First-principles data

| Crystal | Case | Functional | Remark | Result |
|---|---|---|---|---|
| S-site-doped 2H-WS2 (P63/mmc) with an atomic ratio As/(S + As) of 1.56% (5.7×10²⁰ cm⁻³) | undoped r2SCAN+rVV10 cell shape and volume, layered bulk with periodically placed neutral dopants | r2SCAN+rVV10 | not checked against measurements | mean linear lattice strain if the cell were freed -0.070 %; lattice strain along c if the cell were freed -0.571 %; lattice strain perpendicular to c if the cell were freed 0.180 %; linear lattice strain per dopant density -1.23 Å³; calculated change in the band gap from the dopants' lattice strain alone -0.032 eV |
| hexagonal gallium(III) nitride | Ge_Ga | r2SCAN with HSE06 band edges | this method missed its lab check | highest stable charge 1 e; lowest stable charge 0.00 e |
| formation of the SiFI⁺/F⁻ ion pair in electron collisions with free SiF2I molecules | - | CCSD(T)//ωB97X-D3(BJ) | not checked against measurements | thermochemical threshold energy at 0 K 10.75 eV |
| fluorinated monoclinic ZrO2(-111), with 18.0 F per nm² | reaction Zr(C2H5)4* → Zr vacancy + Zr(C2H5)4(g) at a top Zr atom (originally bonded to already come out onto the surface, 6.4 Å from its site, and has 6 F), in a rebuilt form of the surface, 1.33 nm² cell | HSE06-D3(BJ)//r2SCAN+rVV10 | not checked against measurements; includes a rearrangement of the surface; the surface has many rebuilt forms, and lower ones may exist; the surface is metastable, as it has a lower form | desorption energy of the etch product 2.32 eV |